Computed values

compound  symmetry  case  theory  remark  result  experimental value
CF3C(O)O(ads) → CF3CO(ads) + O(ads) on the Ir(100) surface  -  -  rev-vdW-DF2  -  C–O distance in the transition state, breaking bond 1.86 Å; modulus of the imaginary harmonic frequency of the transition structure on a rigid slab 329 cm⁻¹; transition-state net Bader charge of the adsorbate -1.06 e; zero-point energy correction to the forward activation energy -0.08 eV  -
cubic CdTe  -  Na_Cd  r2SCAN+rVV10 with HSE06 band edges + a polaron self-interaction correction  spin-orbit coupling matters here, and is left out; may be too deep; this method missed its lab check  acceptor ionization energy (0/-1) 0.16 eV; transition level ε(0/-1) measured down from the CBM 1.41 eV  CdTe (F-43m): defect level above the valence band = 58.8 meV, or 0.0588 eV (for Na, acceptor, substitutional, photoluminescence), defect level above the valence band = 0.058 eV (for Na, acceptor)
monoclinic ZrO2  -  Mo_Zr, charge 0, spin 1, about C1 symmetry, nucleus: Zr with 7 O at 2.06 to 2.26 Å, 3.45 Å from the atom with the most spin  DFT-HSE06  not checked against measurements  CQ(⁹¹Zr) -22.0 MHz; EFG asymmetry parameter η 0.25  -
h-BN  P63/mmc  nearest-neighbor B_N–Si_B pair, at the measured lattice, charge -1, atom: B with 2 B at 1.60 Å and 1 Si at 1.75 Å, part of the defect  HSE06 ΔSCF on r2SCAN geometries  such values missed their lab check, which had only other elements  B 1s core-level shift relative to the perfect crystal -6.48 eV  -
cubic diamond (C)  -  nearest-neighbor Ge_C–Mg_C pair, charge -1, spin 1/2, about Cs symmetry, nucleus: C with 4 C at 1.52 to 1.55 Å, 4.27 Å from the atom with the most spin  DFT-HSE06  -  ¹³C hyperfine tensor eigenvalue with the smallest absolute value 18.7 MHz; intermediate-magnitude principal value of the ¹³C hyperfine tensor 19.0 MHz; A(¹³C) principal value (largest in magnitude) 22.5 MHz; core-polarization contribution to the ¹³C isotropic hyperfine coupling constant -0.47 MHz  -
amorphous GaZnO_x (Ga/Zn = 1/2)  -  O atom (bonded to 2 Ga and 1 Zn; 1.73 Å from the defect) at interstitial H (charge +1; as a hydroxyl; nearest metals Zn at 2.3 Å, Zn at 2.5 Å, Ga at 2.6 Å, Zn at 2.8 Å and Ga at 2.9 Å)  LAK on r2SCAN geometries  such values missed their lab check; a learned potential made the glass; includes a lasting rearrangement of the glass  ¹⁷O quadrupole coupling constant (C_Q) -3.67 MHz  -
TiSi2  Fddd  free-standing (111) slab, 0.87 nm thick,, axes labelled so that a is shortest and c longest, 14-layer slab, both surfaces Si-terminated, cut plane 0.28 Å above the next Si layer, 4.4 O atoms/nm² in an ordered overlayer on the upper surface, T = 300 K, transport along [1-10], atomic-sphere projection  DFT-r2SCAN  partly reconstructed from the ideal cut  G_layer/G_total (ballistic, layer 12 from the top, Si) 3.2 %; G_layer/G_total (ballistic, layer 13 from the top, Si) 4.3 %; G_layer/G_total (ballistic, layer 14 from the top, Si) 3.3 %  -
amorphous In-Ga-Zn oxide (In:Ga:Zn = 1:3:6)  -  Zn atom (neighbours O at 1.91, 1.96, 1.98 and 1.99 Å; nearest metal Zn at 2.71 Å; 2.54 Å from the defect) at interstitial H (charge +1; as a hydroxyl; nearest metals Zn at 2.5 Å, Zn at 2.5 Å, Zn at 2.6 Å, Ga at 3.1 Å and In at 3.6 Å)  HSE06 ΔSCF on r2SCAN geometries  not checked against measurements; a learned potential made the glass; includes a lasting rearrangement of the glass; without the cell's charged background, about 0.2 eV higher per unit of positive charge  Zn 2p core-level shift (CLS) from the mean Zn binding energy in the pristine film 0.47 eV  -
PtSSe-on-PtSe2 bilayer, with the PtSSe layer ordered Se-Pt-S upward, going from AbC AcB to AbC BaC stacking by sliding  -  stacking notation starts at the bottom, capitals mark anions, common in-plane lattice imposed on the layers  optB86b-vdW  not checked against measurements  in-plane lattice parameter a 3.666 Å; change in the potential step ΔV = V(vacuum above) − V(vacuum below) -169.3 mV; switchable 2D polarization (half the absolute change in out-of-plane dipole moment per unit area) 0.749 pC/m  -
single Cu adatom on the Al_0.75Ga_0.25 top layer of Al(111)  -  -  transition-state theory on PBEsol with r2SCAN+rVV10's prefactor  not checked against measurements; the adatom is metastable, as it's lower once it enters or rearranges the surface; the added element's arrangement is assumed; the prefactor is assumed, and may be tenfold off  rate per path of the adatom exchange mechanism with a surface-layer atom at 25 °C 7.5e+09 s⁻¹; rate per path of the adatom exchange mechanism with a surface-layer atom at 100 °C 2.5e+10 s⁻¹; rate per path of the adatom exchange mechanism with a surface-layer atom at 250 °C 9.6e+10 s⁻¹  -
amorphous In-Zn oxide (In:Zn = 5:1)  -  O atom (bonded to 3 In and 1 Zn at 2.04 to 2.28 Å), defect-free, quenched sample 6  HSE06 on r2SCAN geometries  such values missed their lab check; a learned potential made the glass  ¹⁷O quadrupole coupling constant (C_Q) -3.23 MHz  -
polar α-In2Se3-type monolayer Ga2Se3 carrying a GaSe-type AlSe monolayer on top  -  with 1×1 on 1×1 cells and the polar layer strained to fit, dipole of the polar layer oriented away from GaSe-type AlSe, placed on its sixfold side  r2SCAN+rVV10  not checked against measurements  valence-band maximum (VBM) energy referenced to the upper vacuum level, at a fraction 0.29 of the path from Γ to K -5.956 eV; layer 1 character of the valence-band maximum (bottom layer = 1) 15 %; layer 2 character of the valence-band maximum (bottom layer = 1) 85 %; energy of the conduction band bottom at M with the top-side vacuum level set to zero -4.775 eV; layer-projected weight of the conduction band minimum (CBM) on layer 1 from the bottom 98 %; layer-projected weight of the conduction band minimum (CBM) on layer 2 from the bottom 2 %  -